First-principles data

We ran r2SCAN+rVV10 on bare ZrN(100) following sulfur adsorption, 14.3 × 10¹⁴ cm⁻² S added (0.84 nm^2 surface supercell) (remark: a rebuilt layer, which a real surface needn't reach; from a provisional projection; its electronic state is in doubt; the slab may be too thin) and found that its average ICOHP(S–Zr) (added S bound to 4 Zr, one or more of which sit over 0.6 Å above it) is -2.67 eV and its average ICOBI(S–Zr) (added S bound to 4 Zr, one or more of which sit over 0.6 Å above it) is 0.45.